Calculated properties

When the (20-1) surface of Ti4NbOs in C2/m is calculated with DFT (r2SCAN), the surface energy is 2.20 J/m2.

We ran r²SCAN+U on the MoO3(110) surface in P212121 (remark: perhaps lowered by a distortion) and found that its surface energy is 0.41 J/m2.

We ran DFT (r2SCAN) on the KGaTiO4(112) surface in I-4 and found that its surface energy is 0.83 J/m2.

We ran DFT (r2SCAN) on the (11-20) surface of ErNiAl in P-62m (no spin) and found that its surface energy is 1.57 J/m2.

When the Na2Mo3Se4(001) surface in P-1 is calculated with DFT (r2SCAN) (remark: may be polar), the surface energy is 0.53 J/m2.

We ran DFT (r2SCAN) on the Ti3VReNiO(100) surface in I41md and found that its surface energy is 2.87 J/m2.

We ran DFT (r2SCAN) on the ordered WGe0.5Si1.5(001) surface in P4/nmm and found that its surface energy is 1.50 J/m2.

When the BaCa2Te3(01-14) surface in P-3m1 is calculated with r²SCAN+rVV10, the surface energy is 0.42 J/m2.